{"compound": "FeNi2InN", "space_group": "P4/mmm, tetragonal", "method": "HSE06", "calculated energy band gap [eV]": 0.00}
{"compound": "ZrCu7Al5", "space_group": "Imm2, orthorhombic", "method": "r²SCAN", "single-crystal elastic constant C44 [GPa]": 68.9, "single-crystal elastic constant C55 [GPa]": 85.0, "single-crystal elastic constant C66 [GPa]": 82.1}